DD-PBE0 on HSE06 geometries run on wurtzite aluminum nitride, Ru(Al) center, charge -2, spin 3/2, about C3v symmetry, nucleus: Ru with 4 N at 2.16 to 2.21 Å, part of the defect and with the most spin (remark: transition-metal guests' couplings missed their lab check; the orbital term is left out, and may be large) finished: one third of the trace of the ¹⁰¹Ru hyperfine tensor = 51.8 MHz, ¹⁰¹Ru uniaxial hyperfine parameter (A∥ − A_iso)/2 = -2.84 MHz